DFT results

## C interstitial at the asymmetric Σ27 (1 -4 1)/(-11 -4 5) grain boundary in fcc Rh (35.4° misorientation), site at rank 67 of 129 in descending stability according to a machine-learned interatomic potential, solute atoms per area 1.09 nm⁻²
r2SCAN results
remark: not checked against measurements
segregation energy, E<sub>seg</sub> = E(segregated) − E(most stable site in bulk Rh): -0.09 eV